* La$_{5}$In$_{3}$ (I4/mcm), (100) facet, d$_{slab}$ = 12.7 Å: r2SCAN calculated bandgap 0.0 eV
* CdGaSbSe (R3m), (11-20) surface, 15.1 Å film: HISS+SOC calculated bandgap 1.6 eV
* Fe$_{6}$Co, (11$\bar{2}$0)-cut slab, film thickness ~10 Å, {321}-oriented with respect to the parent cubic axes, Al in place of the outermost Fe: HSE12s calculated bandgap 0.0 eV
* Sc5PtIn4 (P4/mmm): HSE12s calculated bandgap 0.0 eV